Calculated properties

HfSiO4 in I41/amd, P on Si's site next to a vacancy of O, charge -3, C1 symmetry, atom: the defect's P, with 1 O and 1 Hf as neighbours by DFT (r2SCAN) => O–P–Hf bond angle 139 deg